Simulation summary

A C atom (in C12H9Co2O6; bonded to O and Co, and to 3 Ru of the surface; one of 2 alike) of reacted dicobalt hexacarbonyl tert-butylacetylene (split into C12H9Co2O6 (on O and Ru) and H (on Ru)) on Ru(0001)-(2×2) with 0.25 ML of O in hcp sites (coverage 0.57 × 10¹⁴ cm⁻²) was studied in PBEsol ΔSCF on r2SCAN+rVV10 geometries (remark: not checked against measurements; other products may be lower), where its core-level C 1s binding-energy shift (relative to C bonded to O and Co in gaseous CCTBA, a mean over 6 such atoms, after adding the adsorbate-free surface's work function) equals -2.42 eV.

Within rev-vdW-DF2, BN (space group P6_3/mmc) (layered hexagonal form, [2-1-10] tension, lateral stresses zero) is found to have a true stress at 1% elongation of 8.14 GPa, a true stress at 2.5% elongation of 19.6 GPa, a true stress at 5% elongation of 37.0 GPa, a true stress at 7.5% elongation of 52.3 GPa, a true stress at 10% elongation of 64.8 GPa and a true stress at 12.5% elongation of 75.4 GPa.

Within HISS, an O vacancy with 2 Al in place of 2 Hf beside it near the interface of amorphous HfO2 on amorphous SiO2 (1.2 Å into the amorphous HfO2 from interface 1) (remark: one site in one model; one charge is only metastable; the glass itself may hold the carrier; a nearby site is lower; a lower state of another sort isn't counted; includes a wider rearrangement of the stack; the same calculation in HSE06 missed its lab check) is found to have a thermodynamic transition level ε(0/-1) relative to the valence band maximum of amorphous HfO2 of 6.82 eV.

Within collision-limit rate theory on CCSD(T)//ωB97X-D3(BJ), the gas-phase ligand-exchange reaction Hf(CH3)I3 + Al(CH3)3 → Hf(CH3)2I2 + Al(CH3)2I (remark: not checked against measurements; no saddle was found, and the real rate may be far lower) is found to have an upper limit to log₁₀ k at 100 °C (high-pressure limit, k in cm³ molecule⁻¹ s⁻¹) of -11.9, an upper limit to log₁₀ k at 200 °C (high-pressure limit, k in cm³ molecule⁻¹ s⁻¹) of -11.1, an upper limit to log₁₀ k at 300 °C (high-pressure limit, k in cm³ molecule⁻¹ s⁻¹) of -10.6 and an upper limit to log₁₀ k at 400 °C (high-pressure limit, k in cm³ molecule⁻¹ s⁻¹) of -10.3.

Within DFT-r2SCAN, an extra Co atom in amorphous Y2O3 (charge +3, mean over cells' lowest sites) (remark: this method missed its lab check; a learned potential made the glass) is found to have a first-neighbour distance of the Co atom of 1.79 Å.

The Al_Ge-P_Ge associate in quartz-type GeO2 (charge +1, spin 1/2, about C1 symmetry, nucleus: O with 1 Al at 1.71 Å and 1 Ge at 1.73 Å, 2.7 Å from the atom with the most spin) was studied in DFT-HSE06 (remark: HSE06, which gave the structure, may spread the hole too far), where its smallest-magnitude principal value of the ¹⁷O hyperfine tensor equals 4.41 MHz, its ¹⁷O principal hyperfine coupling constant (middle by magnitude) equals 4.52 MHz, its ¹⁷O principal hyperfine coupling constant (largest in magnitude) equals -50.8 MHz and its core correction A1c to the ¹⁷O Fermi-contact hyperfine coupling equals 15.5 MHz.

the In(CH3)2F···HF precursor complex on the gas-phase protolysis pathway to In(CH3)F2 + CH4 (multiplicity = 1) was studied in r2SCAN-D4//ωB97X-D3(BJ) (remark: not checked against measurements), where its ΔH(298 K) relative to separated reactants equals -79.3 kJ/mol.

W48B12N40 in amorphous form (amorphized by a melt-quench cycle) was studied in DFT-PBEsol (remark: some light atoms bonded to each other; not fully relaxed; a learned potential made the glass), where its mass-to-volume ratio m/V equals 13.5 g/cm³.

NH2 on the bare surface of amorphous HfO2 (associative (non-dissociative) adsorption at 0.84 nm⁻²) was studied in rev-vdW-DF2//r2SCAN+rVV10 (remark: not checked against measurements; one small patch, and a learned potential made the glass), where its adsorption energy, defined as E(adsorbate/surface) − E(surface) − E(free adsorbate) equals -1.78 eV.

Within DFT-r2SCAN, the ruthenium silicide RuSi (space group Pm-3m) (stretched along [111] with all other stress components relaxed to a constant 4 GPa hydrostatic pressure, stress and strain in excess of their hydrostatic values) (remark: past the first instability in r2SCAN) is found to have a length of the most stretched Ru–Si bond at 10% tensile strain of 2.762 Å, a length of the most stretched Ru–Si bond at 12.5% tensile strain of 2.825 Å, a length of the most stretched Ru–Si bond at 15% tensile strain of 2.888 Å, a length of the most stretched Ru–Si bond at 17.5% tensile strain of 2.951 Å, a length of the most stretched Ru–Si bond at 20% tensile strain of 3.013 Å and a length of the most stretched Ru–Si bond at 22.5% tensile strain of 3.076 Å.

Within PBEsol on r2SCAN geometries, vacancy-mediated Mo diffusion in intermetallic OsAl (space group Pm-3m) (begun from Mo on an Os site and an Os vacancy, lowest pair configuration with Mo relocated to an Al site) (remark: the same calculation in r2SCAN missed its lab check; an upper bound) is found to have an extrinsic diffusion activation energy (fixed vacancy concentration) of 2.78 eV.

Within HISS, a vacancy of Al next to a vacancy of N in wurtzite AlN (space group P63mc) (net spin 0 μB at charge 0 and 1 μB at charge -1) (remark: a lower electronic state was found; such barriers missed their lab check, and real ones can be far lower) is found to have a classical barrier for electron capture at charge state 0 (configuration-coordinate diagram) of 1.32 eV and a Marcus-theory energy barrier to electron capture, initial charge 0 of 0.87 eV.

Within RPBE at r2SCAN's lattice, the O_i-O_i associate in alpha-Al2O3 (space group R-3c) (q = +2, point group C1) is found to have a minimum O-O bond distance at the defect site of 1.367 Å and a d(O–O), 2nd shortest at the defect of 1.370 Å.

A Si atom (in H8NSi3; bonded to 2 H and N, and to Cl of the surface) of reacted trisilylamine (split into ClH8NSi3 (with Cl from the slab, with no bond to the surface) and H (on Ge)) on Cl-terminated Si0.5Ge0.5(100)-(2×1) (one Cl per dimer atom) (coverage 0.82 × 10¹⁴ cm⁻²) was studied in r2SCAN on r2SCAN+rVV10 geometries (remark: one random arrangement of the alloy; other products may be lower), where its ground-state Bader charge of Si equals 2.81 e, its q_Bader(Si) with the core hole (hole charge included) equals 2.23 e and its increase in the adsorbate's Bader electron population with the core hole (an overestimate of the charge transfer) equals 0.39.

The reaction Si-O + HBr → Si-Br + H-O of one molecule with one Si-O bond in amorphous SiO2 network averaging 1/6 OH group per Si atom (model stoichiometry Si36O75H6) (lowest value found among bonds of this type) was studied in r2SCAN on r2SCAN+rVV10 geometries (remark: barely checked against measurements; the glass is a bond-switching model; probably about 0.2 eV too low, to judge by coupled cluster on molecules; a higher saddle may lie on the way), where its energy of the activated complex relative to the free gas and the bare glass equals 0.94 eV.

a ZrSSe (Se-Zr-S from the bottom) on ZrSe2 bilayer with the top layer displaced halfway from the AbC AbC toward the AbC BcA stacking (registry given bottom first, anions in caps, strained to a shared lattice constant a) was studied in HSE06-D3(BJ) on r2SCAN+rVV10 geometries (remark: not checked against measurements; sensitive to the layer spacing, which this method didn't relax), where its E − E(AbC AbC) equals 46.69 meV per unit cell.

Within r2SCAN on HSE06 geometries, the Nb_Zr-F_i associate in baddeleyite (ZrO2) (charge -1, spin 1/2, about C1 symmetry, nucleus: O with 3 Zr at 2.16 to 2.26 Å and 1 Nb at 2.19 Å, 2.19 Å from the atom with the most spin) (remark: in a test radical the isotropic part was over 25% off the all-electron value) is found to have a ¹⁷O A_iso of -2.56 MHz and an anisotropic ¹⁷O hyperfine coupling constant b (A∥ = a + 2b) of -3.58 MHz.

an O vacancy near the interface of amorphous Al2O3 on amorphous InGaZnO4 (2.0 Å into the amorphous Al2O3 from interface 1) was studied in TASK (remark: one site in one model; shallow levels aren't counted; the defect moves or rebonds away from this site; a lower structure may be missing), where its most stable charge state over the full EF range of the a-InGaZnO4 bandgap equals 2 e.

Within DFT-HSE06, the F_O-V_O associate in alpha-quartz SiO2 (N↑ − N↓ equivalent to 1 μB at q = +2 and 0 μB at q = +1, higher-lying local minimum at q = +1) (remark: one charge is never the lowest (negative U); the pair isn't bound at some charges) is found to have an offset ΔQ of the potential energy curve minima for charge states +2 and +1 of 3.67 amu^½ Å and a ΔR_max between charge states +2 and +1 of 0.56 Å.

Within PBEsol ΔSCF on r2SCAN+rVV10 geometries, an N atom (in C8H20N2OTa; bonded to 2 C and Ta) of the adsorbed product of the step O-Ta(NtBu)(NEt2)2* + H2O → O-Ta(NtBu)(NEt2)(OH)* + HNEt2 (earlier: Ta(NtBu)(NEt2)3 binds at O-H and loses NEt2 as HNEt2) on amorphous Ta2O5 with 4.7 OH groups/nm² (coverage 0.79 × 10¹⁴ cm⁻²) (remark: not checked against measurements; one small patch, and a learned potential made the glass; the surface is metastable, as it has a lower form; the product may have lower forms) is found to have a N 1s chemical shift referenced to N bonded to 2 C and Ta in gaseous tert-butylimidotris(diethylamido)tantalum of 0.05 eV.

Within DFT-r2SCAN, cleavage along a (111) plane doped with B at Si sites in cobalt silicide CoSi2 (space group Fm-3m) (fluorite-type structure, 2.05 B per nm² (1 per 4 primitive surface cells), charge-neutral cell, cleaved between atomic planes 1.53 Å apart, Si-terminated on both sides) is found to have a cleavage stress σ at an opening of 0.25 Å (unrelaxed) of 27.0 GPa, a cleavage stress σ at an opening of 0.45 Å (unrelaxed) of 31.2 GPa, a cleavage stress σ at an opening of 0.65 Å (unrelaxed) of 28.0 GPa, a cleavage stress σ at an opening of 0.9 Å (unrelaxed) of 21.4 GPa, a cleavage stress σ at an opening of 1.4 Å (unrelaxed) of 10.3 GPa and a cleavage stress σ at an opening of 2.2 Å (unrelaxed) of 3.23 GPa.

The Be_C-V_C associate in cubic diamond (C) (charge -3, spin 1/2, about Cs symmetry, nucleus: Be with 3 C at 1.78 to 1.82 Å, part of the defect, 2.2 Å from the atom with the most spin) was studied in DFT-HSE06, where its A_iso(⁹Be) equals 7.27 MHz, its axial component b of the beryllium-9 hyperfine tensor (A∥ = A_iso + 2b) equals 0.54 MHz, its ⁹Be nuclear quadrupolar coupling constant CQ equals 0.39 MHz, its quadrupole asymmetry parameter equals 0.13, its Voronoi spin population of the atom equals -0.005 electrons and its net s-electron spin within the atom's projector augmented-wave sphere equals -0.005 electrons.

An O atom (bonded to 2 In, 1 Ga and 1 Zn; 2.88 Å from the defect) at interstitial H (charge -1; as H on metal; nearest metals Ga at 1.6 Å, In at 2.1 Å, In at 2.9 Å, Zn at 3.4 Å and Ga at 3.7 Å) in amorphous 2:1:3 indium-gallium-zinc oxide was studied in DFT-r2SCAN (remark: not checked against measurements; a learned potential made the glass; usually not the lowest form at this charge; includes a lasting rearrangement of the glass; without the cell's charged background, about 0.2 eV higher per unit of positive charge; with the core hole its sign may differ), where its initial-state O 1s core-level binding energy shift relative to the O average in the defect-free film equals 0.50 eV and its initial-state chemical shift of the O 1s XPS binding energy from the same atom's defect-free value equals 0.10 eV.

Within DFT-r2SCAN, a silicon monovacancy near the interface of Si4O5N2 with the (001) face of silicon (d = 0.6 Å into Si from interface 2, site coordinated by 2 O and 2 Si atoms) (remark: one site in one model; a nearby site is lower; a lower state of another sort isn't counted; the defect moves or rebonds away from this site; includes a wider rearrangement of the stack; the carrier is trapped on other atoms nearby; its rebonding leaves an atom further out short of a bond; the same calculation in HSE06 missed its lab check) is found to have a defect effective U parameter centered on charge state 0 of 1.67 eV.

Pt-doped Σ13 (431)[-111] symmetric tilt grain boundary in bcc Mo (solute swapped for a Mo atom 3.5 Å from the plane of the boundary, one per 1.01 nm² of boundary area) was studied in DFT-r2SCAN (remark: this method missed its lab check), where its segregation energy relative to a substitutional site in bulk Mo (negative = favorable segregation) equals -0.26 eV.

Within PBEsol ΔSCF on r2SCAN+rVV10 geometries, a surface W atom (bonded to H and 10 W, and to C and Pt of the adsorbate; 0.1 Å above the adsorbate-free surface's top heavy atom) beside intact adsorbed Pt(MeCp)Me3 on bare W(110) (coverage 0.88 per nm²) (remark: its lab check passed, but had no case like this; partly dissociated, with a bond stretched by over 18%; at best metastable, as a reacted form is lower) is found to have a W 4f7/2 binding energy (referenced to the Fermi level, calibrated to one measured line) of 31.42 eV and a binding energy offset of the tungsten 4f7/2 photoemission peak from the substrate's own peak of 0.02 eV.

The etch step (*N)2(*NH)SiF + HF(g) + NH3(g) → (*N)(*NH)SiF2 + *NH + NH3(g) (HF breaking the Si-N back bond (to *N), with NH3 as the proton's relay) on β-Si3N4(0001) with 6.0 F and 6.0 NH per nm² (1.50 nm² cell) was studied in rev-vdW-DF2//r2SCAN+rVV10 (remark: not checked against measurements), where its E_coads (both molecules before reaction, negative when bound) equals -1.16 eV.

Within DFT-r2SCAN, diffusion of the pair of substitutional S and a vacancy on Ru sites along the Σ3 (111)[1-10] symmetric tilt grain boundary in CsCl-type RuAl (remark: not checked against measurements) is found to have a migration activation energy Ea,m parallel to [1-10] of 2.44 eV and a migration activation energy Ea,m parallel to [11-2] of 2.44 eV.

A Ga atom (bonded to 4 O; 3.27 Å from the defect) at interstitial H (charge -1; as H on metal; nearest metals Ga at 1.6 Å, Ga at 2.7 Å, Zn at 3.0 Å, Zn at 3.0 Å and Ga at 3.1 Å) in amorphous Ga-Zn oxide (Ga:Zn = 2:1) was studied in DFT-r2SCAN (remark: such values missed their lab check; a learned potential made the glass; usually not the lowest form at this charge), where its ⁷¹Ga quadrupole coupling constant (C_Q) equals 13.1 MHz and its η (EFG) equals 0.79.

Within DFT-PBEsol, a cluster of 3 Zn atoms on the clean β-Mo2N(001) surface (before reaction with the surface) (remark: the same calculation in r2SCAN+rVV10 missed its lab check) is found to have a total energy difference, heaped or upright configuration minus flat-lying configuration of 1.55 eV.

Ca on Ga's site in wurtzite GaN (space group P63mc) (charge 0, spin 1/2, about Cs symmetry) was studied in PBEsol on HSE06 geometries, where its summed spin population Σρ(Ca) equals 0.03 electrons, its summed spin population Σρ(Ga) equals 0.00 electrons and its summed spin population Σρ(N) equals 0.97 electrons.

Si-site N complexed with H in the vicinity of the Si(001)–HfO2 interface (depth 1.8 Å in the Si, upper (001) face against HfO2, interface 1) was studied in DFT-HSE06 (remark: one site in one model; includes a wider rearrangement of the stack; its rebonding leaves an atom further out short of a bond; its depth differs with its charge; not checked against measurements), where its dissociation energy for release of a free H atom, defect charge q = -2 in both initial and final states equals 4.15 eV.